DFT results

3C-silicon carbide (F-43m), point defect Au_Si, net magnetization 2 μB (q = +1), 3 μB (q = 0)
functional: HISS
remark: such barriers missed their lab check, and real ones can be far lower
classical barrier for hole capture at charge state 0 (configuration-coordinate diagram): 0.23 eV
nonradiative hole capture barrier in the Marcus approximation, charge state 0 before capture: 0.19 eV

baddeleyite-type hafnium oxide, H_i-Ti_Hf complex, total spin moment of 0 μB in the -1 charge state and 1 μB in the -2 charge state, with a metastable structure in the -1 charge state
functional: r²SCAN
remark: one charge is never the lowest (negative U); the pair isn't bound at some charges; the host also self-traps holes; such barriers missed their lab check, and real ones can be far lower
classical barrier for hole capture at charge state -2 (configuration-coordinate diagram): 2.18 eV
nonradiative hole capture barrier in the Marcus approximation, charge state -2 before capture: 1.77 eV